[r2SCAN] Fe3CoB3 in No. 62: energy above competing phases = 46 meV/atom, cohesive energy = 5.55 eV/atom, states at Fermi level = 0.51 per eV per atom
[r2SCAN+U] Ni2Ga2O5 in P21/m: energy above competing phases = 32 meV/atom
[r2SCAN] VPdAu in No. 44: energy above competing phases = -13 meV/atom
[r2SCAN+rVV10] BeTiN2 in P-4m2: energy above competing phases = 173 meV/atom
[r2SCAN+U] Ni2InGaO5 in No. 2: energy above competing phases = 37 meV/atom
[r2SCAN] HfZr3W2Re6 in Cm: energy above competing phases = 8 meV/atom, states at Fermi level = 0.86 per eV per atom
[r2SCAN] Mg2IrO4 in Imma: energy above competing phases = 78 meV/atom
[r2SCAN+rVV10] ordered Ta0.5Nb0.5Sb in No. 12: energy above competing phases = 66 meV/atom, cohesive energy = 5.41 eV/atom, states at Fermi level = 0.38 per eV per atom
[r2SCAN] Li9Ca2AlNF13 in No. 107: energy above competing phases = 37 meV/atom
[r2SCAN] MnRuIrSi in No. 216: energy above competing phases = 10 meV/atom
[r2SCAN+U] CuAlCrO4 in No. 15: energy above competing phases = 22 meV/atom
[r2SCAN] Sc2Ta3Ir5 in No. 11: energy above competing phases = 18 meV/atom, states at Fermi level = 0.40 per eV per atom
[r2SCAN] Fe6Rh2Pt in No. 164 (remark: with spin-orbit coupling): energy above competing phases = 31 meV/atom
[r2SCAN+rVV10] Cu3WSe5 in No. 147: energy above competing phases = 13 meV/atom, cohesive energy = 4.13 eV/atom, states at Fermi level = 0.43 per eV per atom
[r2SCAN+U] MnNbO4 in No. 109: energy above competing phases = 33 meV/atom
[r2SCAN+U] FeF5 in No. 109: energy above competing phases = 26 meV/atom
[r2SCAN] MgGa2TiO6 in No. 2: energy above competing phases = 29 meV/atom, cohesive energy = 5.56 eV/atom
[r2SCAN+rVV10] K2NiC25N(PF6)F4 in No. 1: energy above competing phases = 89 meV/atom
[r2SCAN+U] Mg3V7Si5O20 in No. 12: energy above competing phases = 20 meV/atom
[r2SCAN] AgZrO3 in No. 4: energy above competing phases = 31 meV/atom
[r2SCAN] K8MnGa4Al3O16(OH)4 in No. 1: energy above competing phases = 32 meV/atom
[r2SCAN] W6B in Cmcm: energy above competing phases = 12 meV/atom, states at Fermi level = 0.38 per eV per atom
[r2SCAN] Sr2Lu2O5 in No. 55: energy above competing phases = 50 meV/atom, cohesive energy = 6.38 eV/atom
[r2SCAN] Sr2La2Mn3AlSi4B12 in No. 5: energy above competing phases = 35 meV/atom, states at Fermi level = 0.22 per eV per atom